With rev-vdW-DF2//r2SCAN+rVV10, we obtain for the reaction O-H* + O-GaMe2* → (O)2GaMe* + CH4 (later ligand exchange; following O-H* + GaMe3 → O-GaMe2* + CH4; the grafted Ga is bonded to two O of the surface) on amorphous InGaZnO$_4$ with 6.9 OH/nm² (lateral cell area of 1.16 nm²) (remark: not checked against measurements; one patch of a glass that a learned potential made; other bonds change too) a reaction energy ΔE$_r$ to the isolated products of 0.43 eV, a reaction energy to the adsorbed products, before desorption of 0.31 eV and a desorption energy of the gaseous product of 0.12 eV.